amorphous InGaZnO4 of low density (5.53 g/cm³), O atom (bonded to 1 In, 1 Ga and 1 Zn; 2.62 Å from the defect) at an O vacancy holding two H (charge 0; as two H on metals; the missing O was bonded to 2 In and 1 Zn; nearest metals In at 2.0 Å, Zn at 2.1 Å, In at 2.1 Å, Zn at 3.6 Å and Zn at 3.6 Å) / r2SCAN (remark: not checked against measurements; a learned potential made the glass; with the core hole its sign may differ) / initial-state ΔBE(O 1s) vs. the O mean in the defect-free film -0.08 eV / defect-induced initial-state shift in the O 1s binding energy of the same atom 0.19 eV